Simulation summary

| compound | system | theory | remark | shift of the top interface's electron barrier from the unmodified interface's [eV] |
|---|---|---|---|---|
| wurtzite-type Al0.67Sc0.33N(0001) capacitor with Ti-terminated TiN(111) electrodes at zero bias | 8 cation planes thick, ordered alloy with zigzag chains of the rarer cation, rock-salt TiN strained to fit the film, single domain, with Al in place of the metal of the electrode's first plane at its top interface, polarized away from the top interface | TASK on r2SCAN+rVV10 geometries | not checked against measurements; the electrode is strained by up to 5.6%; an interface reacted | -0.08 |